DFT results

Within LDA, trigonal In<sub>2</sub>Al<sub>6</sub>As<sub>7</sub>Sb (space group P3m1) (remark: doubtful: it includes the strain energy of another functional's geometry) is found to have an E<sub>f</sub> of -0.33 eV per atom.